Computed values

With r2SCAN meta-GGA, we obtain for an O atom (bonded to 3 In; 3.57 Å from the defect) at interstitial H (charge -1; as H on metal; nearest metals In at 1.8 Å, In at 1.9 Å, Zn at 3.1 Å, In at 3.3 Å and Ga at 3.3 Å) in a-InGaZnO (In:Ga:Zn = 4:1:1) (remark: not checked against measurements; a learned potential made the glass; usually not the lowest form at this charge; without the cell's charged background, about 0.2 eV higher per unit of positive charge; with the core hole its sign may differ) an O 1s BE shift (initial state only) vs. mean O BE of the defect-free film of -0.40 eV and an initial-state O 1s core-level binding energy shift relative to the same atom in the defect-free structure of 0.00 eV.

Calculations on an O atom (bonded to 2 In and 1 Ga; 3.31 Å from the defect) at an O vacancy (charge 0; the missing O was bonded to 3 In and 1 Ga; nearest metals In at 1.4 Å, Ga at 2.1 Å, In at 2.3 Å, In at 2.6 Å and Zn at 3.3 Å) in a-InGaZnO (In:Ga:Zn = 3:2:1) with r2SCAN meta-GGA (remark: not checked against measurements; a learned potential made the glass; it may ionize in a larger cell; with the core hole its sign may differ) yield an O 1s BE shift (initial state only) vs. mean O BE of the defect-free film of -0.29 eV and an initial-state O 1s core-level binding energy shift relative to the same atom in the defect-free structure of 0.06 eV.